First-principles data

Ba6SnO8 (Fm-3m), under biaxial strain of -3% in the (001) plane by HSE06 → density 5.939 g/cm³, mean distance to the nearest neighbour 2.393 Å, shortest distance from Sn to its first shell of neighbours 2.130 Å, longest distance from Sn to its first shell of neighbours 2.155 Å, strain normal to the (001) plane 2.519 %
Y4Rh3Pt (P4/mmm) by r2SCAN → volume 20.2 Å³ per atom
Mn2IrCo3Ga2 (P-4m2) by rev-vdW-DF2 → net magnetic moment 1.02 μB per atom
W3RuN4 (Fmm2) by MS-PBEl → theoretical band gap 0.00 eV
Au4Co3IrTe8 (R-3m) by SevenNet-l3i5 (machine-learned potential) → volume 25.9 Å³ per atom
NbMoAl6 (P4/mmm) by r2SCAN+SOC → volume 15.3 Å³ per atom
Ru3PtAl4 (R-3m) by r2SCAN → density of states within about 0.2 eV of the Fermi level 0.302 states/eV per atom
Mg2GeTe4 (I-42m) by SevenNet-l3i5+D3(BJ) (machine-learned potential) (remark: doubtful: it relaxed to a cell whose proportions differ from the given one's by over 8%; without LO-TO splitting) → highest zone-center phonon frequency 246 cm⁻¹
CaPbTe2 (P4/mmm) by r2SCAN → elastic constant C13 11.14 GPa, elastic constant C33 96.47 GPa, elastic constant C44 15.34 GPa, Poisson's ratio (Hill average) 0.249, longitudinal speed of sound in a polycrystal 3.471 km/s, transverse speed of sound in a polycrystal 2.006 km/s
V2Ir3Zn (P4/mmm) by r2SCAN → formation energy -0.50 eV per atom
MgCd2Hg2Te5 (Imm2), +1.5% biaxial strain in the (001) plane by SCAN+rVV10 → theoretical smallest direct gap 0.350 eV
Sc2HfNiCu2Al3 (Amm2), +3.6% equibiaxial strain in (001), other strain components zero by r2SCAN → density of states within about 0.2 eV of the Fermi level 0.599 states/eV per atom, energy relative to the unstrained cell 32.20 meV/atom, mean in-plane stress, positive in tension 8.218 GPa
Sr2AuCuP2 (P-6m2) by PBEsol → lowest optical phonon at the zone centre (negative if imaginary) 73.89 cm⁻¹
C4H9NO2Se (P-1), +0.5% uniaxial deformation along [010] by r2SCAN+D3(BJ) (remark: doubtful) → hole mass (harmonic mean over directions) 2.652 m_e
CS2 (P42/mnm), +1.5% biaxial strain in the (001) plane by rVV10 → volume 25.9 Å³ per atom
spinel ZnGa2O4 (Fd-3m) by LDA → theoretical smallest direct gap 2.802 eV
SnSTe (Pmna) by r2SCAN+rVV10 → volume 30.1 Å³ per atom
Mo4NiGaS8 (F-43m) by MACE-MPA-0 (machine-learned potential) → longitudinal speed of sound in a polycrystal 6.083 km/s, transverse speed of sound in a polycrystal 3.030 km/s, elastic Debye temperature 391.5 K
AgSnTlS3 (Cmcm), +1.6% equibiaxial strain in (001), other strain components zero by vdW-DF-cx → theoretical smallest direct gap 0.476 eV
LiGaSe2 (P-4m2) by SevenNet-0 (machine-learned potential) → shear modulus (Hill average) 15.69 GPa, Young's modulus (Hill average) 40.77 GPa, elastic constant C11 68.31 GPa, elastic constant C12 12.54 GPa, elastic constant C13 24.43 GPa, elastic constant C33 46.70 GPa
Mg3Zn4STe6 (R3m) by MACE-MPA-0 (machine-learned potential) → shear modulus (Hill average) 17.58 GPa, Young's modulus (Hill average) 46.50 GPa, elastic constant C11 71.90 GPa, elastic constant C12 31.73 GPa, elastic constant C13 26.12 GPa, elastic constant C33 80.94 GPa
Li2MgY3S6 (C2/m), +0.75% shear strain between [001] and [010] by r2SCAN+SOC → density of states within about 0.4 eV of the Fermi level 0.228 states/eV per atom
NbF5 (P4/n), under 3 GPa by EV93 (remark: doubtful) → mean electron effective mass 3.11 electron masses
SrYZn2Ga2 (P-3m1) by r2SCAN → lattice constant a 4.460 Å, lattice constant c 7.800 Å, density 5.522 g/cm³, mean distance to the nearest neighbour 2.794 Å